DFT results

Compound; Space group; System; Theory; Remark; Result
BN (boron nitride); F-43m; C_{B}–H_{i} center, charge -1, spin 1/2, about Cs symmetry, nucleus: B with 4 N at 1.48 to 1.58 Å, 2.8 Å from the atom with the most spin, mean of 2 alike; hybrid DFT (HSE06); "this charge is never the stable one; in a test radical the isotropic part was over 25% off the all-electron value"; "a_iso(¹¹B) -8.80 MHz; dipolar hyperfine coupling T of ¹¹B (A∥ = a_iso + 2T) 1.45 MHz"
C; Fd-3m; Al on C's site next to B on C's site, charge -1, spin 1/2, about C3v symmetry, nucleus: B with 3 C at 1.54 Å and 1 Al at 1.86 Å, part of the defect and with the most spin; hybrid DFT (HSE06); in a test radical the isotropic part was over 25% off the all-electron value; "a_iso(¹¹B) 37.7 MHz; dipolar hyperfine coupling T of ¹¹B (A∥ = a_iso + 2T) 42.4 MHz"
wurtzite GaN; P63mc; B on Ga's site next to F on N's site, charge +1, spin 1/2, about C1 symmetry, nucleus: B with 3 N at 1.53 Å, part of the defect, 3.71 Å from the atom with the most spin; PBEsol on HSE06 geometries; this charge is never the stable one; "a_iso(¹¹B) -0.38 MHz; dipolar hyperfine coupling T of ¹¹B (A∥ = a_iso + 2T) 0.56 MHz; nuclear quadrupole coupling constant of ¹¹B 3.39 MHz; N↑ − N↓ in the atom's Voronoi cell 0.006 electrons"
zinc-blende GaAs; F-43m; B on Ga's site next to a vacancy of As, charge 0, spin 1/2, about Cs symmetry, nucleus: B with 3 As at 2.06 to 2.07 Å, part of the defect and with the most spin; r2SCAN on HSE06 geometries; "this charge is never the stable one; in a test radical the isotropic part was over 25% off the all-electron value"; "a_iso(¹¹B) 168 MHz; dipolar hyperfine coupling T of ¹¹B (A∥ = a_iso + 2T) 32.3 MHz"
3C-carborundum; F-43m; B_{Si}–B_{Si} center, 3C polytype, charge -1, spin 1/2, about Cs symmetry, nucleus: B with 4 C at 1.67 to 1.79 Å, part of the defect, 1.67 Å from the atom with the most spin; r2SCAN on HSE06 geometries; in a test radical the isotropic part was over 25% off the all-electron value; "a_iso(¹¹B) -23.0 MHz; dipolar hyperfine coupling T of ¹¹B (A∥ = a_iso + 2T) 1.41 MHz"
w-aluminium nitride; -; B_{Al}–S_{N} center, charge 0, spin 1/2, about Cs symmetry, nucleus: B with 3 N at 1.60 to 1.61 Å, part of the defect and with the most spin; hybrid DFT (HSE06); "this charge is never the stable one; in a test radical the isotropic part was over 25% off the all-electron value"; "a_iso(¹¹B) 89.5 MHz; dipolar hyperfine coupling T of ¹¹B (A∥ = a_iso + 2T) 33.3 MHz"
diamond cubic elemental silicon; Fd-3m; B_{Si}–Se_{Si} center, charge 0, spin 1/2, about Cs symmetry, nucleus: B with 3 Si at 2.07 Å and 1 Se at 2.38 Å, part of the defect, 4.1 Å from the atom with the most spin; DD-PBE0 on HSE06 geometries; probably depends on the cell's size; "a_iso(¹¹B) 7.81 MHz; dipolar hyperfine coupling T of ¹¹B (A∥ = a_iso + 2T) 4.72 MHz; nuclear quadrupole coupling constant of ¹¹B 2.72 MHz; N↑ − N↓ in the atom's Voronoi cell 0.085 electrons"